DFT results

r2SCAN molecular dynamics run on reconstructed, unterminated β-Si3N4(0001) slab, one impact of a neutral 25 eV O atom, θ = 0° from the surface normal, impact parameter b = 1.78 Å (N, depth 0.8 Å) and 0.46 Å (Si, depth 1.9 Å), T_slab = 0 K, depth = 0 at the topmost host atom, negative above (remark: one trajectory, not a mean) finished: kinetic energy of the substrate at t = 24.7 fs = 10.69 eV, kinetic energy of the substrate at t = 32.2 fs = 8.99 eV, kinetic energy of the substrate at t = 48.3 fs = 5.43 eV, kinetic energy of the substrate at t = 71.8 fs = 7.16 eV, kinetic energy of the substrate at t = 122.4 fs = 8.85 eV, kinetic energy of the substrate at t = 185.6 fs = 7.83 eV
r2SCAN molecular dynamics run on (2×1) O overlayer of 0.5 ML coverage on Mo(110), O in threefold hollows, one impact of a neutral 50 eV Ar atom, normal impact, in-plane distance from the aim point 0.72 Å for O (height 1.1 Å) and 0.97 Å for Mo (depth 0.1 Å), sample at 0 K, depths referenced to the topmost host atom, negative outward (remark: one trajectory, not a mean) finished: kinetic energy of the substrate at t = 387.8 fs = 7.24 eV
r2SCAN molecular dynamics run on amorphous SiO2 with 4.1 Si-CH3 per nm², one impact of a neutral 25 eV Xe atom, incident along the normal, on a line that passes 0.98 Å from H 1.2 Å above the top and 1.54 Å from H 1.4 Å above the top, slab at 0 K, depths below the host's highest atom, negative above it (remark: the total energy wasn't well conserved; one trajectory, not a mean; a learned potential made the glass) finished: kinetic energy of the substrate at t = 77.5 fs = 5.93 eV, kinetic energy of the substrate at t = 226.7 fs = 8.15 eV, kinetic energy of the substrate at t = 437.9 fs = 6.06 eV, kinetic energy of the substrate at t = 639.8 fs = 4.06 eV, kinetic energy of the substrate at t = 882.4 fs = 2.72 eV
r2SCAN molecular dynamics run on amorphous Al2O3 bearing F, in a rearranged configuration, one impact of a neutral 35 eV Ar atom, normal incidence at 0 K, aimed 0.1 Å off the highest Al, the path missing an F 1.3 Å above the top by 0.84 Å and a top-level Al by 0.10 Å, z measured downward from the host's highest atom, negative above it (remark: one trajectory, not a mean; a learned potential made the glass) finished: kinetic energy of the substrate at t = 31.2 fs = 18.71 eV, kinetic energy of the substrate at t = 46.4 fs = 21.50 eV, kinetic energy of the substrate at t = 66.8 fs = 16.88 eV, kinetic energy of the substrate at t = 93.5 fs = 14.97 eV, kinetic energy of the substrate at t = 118.8 fs = 15.58 eV, kinetic energy of the substrate at t = 142.5 fs = 14.35 eV